Compound; Space group; System; Theory; Remark; Result
Ba3Sc2Cu2O5S2; I4/mmm; -0.5% biaxial strain in the (110) plane; PBEsol; -; "hole effective mass (harmonic mean over directions) 1.143 mₑ; energy relative to the unstrained structure 0.547 meV atom⁻¹; direction-averaged in-plane stress σ_ip (positive for tension) -0.895 GPa"
Mg2TaN3; Cmce; -; r²SCAN; doubtful; hole effective mass (harmonic mean over directions) 1.278 mₑ
CaTiBr₅; C2/c, no. 15; -; HISS; -; "hole effective mass (harmonic mean over directions) 1.862 mₑ; highest spin magnetic moment among all atomic sites 0.920 μ_B"
LiAlC; P6₃/mmc, no. 194; -; LDA; doubtful; hole effective mass (harmonic mean over directions) 0.698 mₑ
CaO6Br2; C2/c; -; PBEsol; -; "hole effective mass (harmonic mean over directions) 1.906 mₑ; modulus of rigidity (Hill average) 15.03 GPa; E_VRH 39.01 GPa; VRH Poisson's ratio 0.298; longitudinal sound speed in the polycrystalline material 3.771 km s⁻¹"
AgGaS₂; R3̄m, no. 166; +0.75% [112̄0]/[11̄00] shear strain; PBEsol; doubtful; hole effective mass (harmonic mean over directions) 0.556 mₑ
C₁₀H₄Cl₂N₂S; P1̄, no. 2; under an applied pressure of 1.5 GPa; rVV10; doubtful; hole effective mass (harmonic mean over directions) 1.267 mₑ
Sr₃Bi₂Se₆; R3̄m, no. 166; +1.2% [11̄00] uniaxial strain; r2SCAN+D3(BJ); -; "hole effective mass (harmonic mean over directions) 0.648 mₑ; energy relative to the unstrained structure 0.786 meV atom⁻¹; tension-positive uniaxial stress 0.749 GPa"
CaSbO₃; R3̄, no. 148; -; HLE17; doubtful; hole effective mass (harmonic mean over directions) 1.588 mₑ
W₂Mo₂SSe₇; P3m1, no. 156; under biaxial strain of +1.5% in the (0001) plane, other dimensions fixed; GLLB-SC; -; hole effective mass (harmonic mean over directions) 1.192 mₑ
RuAuF₆; R3̄m, no. 166; -; WC; -; "hole effective mass (harmonic mean over directions) 2.817 mₑ; highest spin magnetic moment among all atomic sites 1.911 μ_B"
Ba₂ZnS₃; Pnma, no. 62; -; optB88-vdW; -; hole effective mass (harmonic mean over directions) 0.684 mₑ
CsHgN₃O₆; R3, no. 146; (0001)-plane biaxial strain: -1.5%; PBEsol; doubtful; hole effective mass (harmonic mean over directions) 1.265 mₑ
CsBaHgBi; F4̄3m, no. 216; -; optB88-vdW; -; hole effective mass (harmonic mean over directions) 0.379 mₑ
Mg₂MoO₅; Cmcm, no. 63; under an applied pressure of 15 GPa; r²SCAN; -; hole effective mass (harmonic mean over directions) 1.534 mₑ
Cs₂KYBr₆; Fm3̄m, no. 225; -; PBEsol; doubtful; hole effective mass (harmonic mean over directions) 1.655 mₑ
AsO; C2/c; at 3 GPa; rMS-RPBEl; -; hole effective mass (harmonic mean over directions) 0.697 mₑ
Na₂AgBiS₄; P4̄2c, no. 112; P4̄ ordering, 67% unlike pairs; r²SCAN; doubtful: the gap is so narrow that the bands may be inverted; hole effective mass (harmonic mean over directions) 2.166 mₑ
RaMgAsH; P3m1, no. 156; -; PBEsol; -; "hole effective mass (harmonic mean over directions) 0.623 mₑ; modulus of rigidity (Hill average) 26.44 GPa; E_VRH 65.13 GPa; elastic tensor component C11 94.48 GPa; elastic tensor component C12 36.35 GPa"
BeO; P42/mnm; +2% biaxial strain in the (100) plane; r²SCAN; -; "hole effective mass (harmonic mean over directions) 3.447 mₑ; median of the energy distribution of optical transitions 14.89 eV; energy relative to the unstrained structure 7.262 meV atom⁻¹; direction-averaged in-plane stress σ_ip (positive for tension) 8.374 GPa"
Cs₂SnPbSe₆; P1, no. 1; (001)-plane biaxial strain: -1%; r²SCAN; -; hole effective mass (harmonic mean over directions) 1.814 mₑ
ZnCdGe2P2As2; C2; +4.5% shear strain between [010] and [100]; r²SCAN; -; "hole effective mass (harmonic mean over directions) 0.153 mₑ; energy relative to the unstrained structure 7.787 meV atom⁻¹; shear stress component 2.457 GPa"
LuInCl₆; C2/m, no. 12; -; r2SCAN+D3(BJ); doubtful; hole effective mass (harmonic mean over directions) 1.622 mₑ
CsTlZn₂P₂; P3̄m1, no. 164; -; r²SCAN; -; "hole effective mass (harmonic mean over directions) 0.225 mₑ; modulus of rigidity (Hill average) 27.33 GPa; E_VRH 67.78 GPa; elastic tensor component C11 110.9 GPa; elastic tensor component C12 36.00 GPa"